DFT results

compound; case; functional; ground-state Bader charge of Cu [e]; Cu Bader charge (core-hole state, incl. hole charge) [e]
pristine Cu(111); "surface Cu atom (bonded to 9 Cu, and to Ga of the adsorbate; level with the adsorbate-free surface's top heavy atom; one of 3 alike) beside intact adsorbed GaEt3, coverage 1.14 per nm²"; r²SCAN on r²SCAN+rVV10 geometries; -0.01; 0.49